Germanium-site indium (InGe) (site 2 of 2) in orthorhombic Zn3Ga2Ge3N8 (space group Cmm2, #35) (substitution level 1/6) was studied in DFT-HSE06, where its electronic density of states near the Fermi level (within about 0.4 eV) equals 0.080 states/eV per atom.